formula; symmetry; case; method; calculated band gap Eg [eV]
AlCu6; C2/m; on the lattice of CoCu6; DFT (PBEsol); 0.00
defect zinc blende Si3P4; -; -; HSE06+D3(BJ); 1.05
LaAg2O4; I41/a; -; r2SCAN meta-GGA; 0.00
Ag3AuIn8; P422; -; HSE12; 0.00
Pb2ZnO2Cl2; C2/m; -; HSE06 hybrid DFT; 3.54
Bi2TeO6; Cmce; -; HSE06 hybrid DFT; 2.78
TiW2AlC2; P6_3/mmc; -; PBEsol+DMFT; 0.00
ordered Rb0.5Na0.5Cu2Cl2I; Pm; -; DFT (PBEsol); 1.95
HfZr3Co4Pt4In4; P-43m; spins tetrahedral; HSE06 hybrid DFT; 0.00
CsK2InBr4; I4/mmm; at 2 GPa; HSE06 hybrid DFT; 3.03
Hf3S5Te; P3m1; +3.6% biaxial strain in the (0001) plane, other dimensions held; rev-vdW-DF2; 0.00
Lu4ZrAg5; P4/mmm; on the lattice of Sc4ZrAg5; HSE06 hybrid DFT; 0.00